Crystal & Space group & Theory & Remark & Average volume per atom [Å³/atom] \\
\hline
Mn1 O6 Pt3 & Cmmm & r2SCAN+rVV10 & not the ground state & 11 \\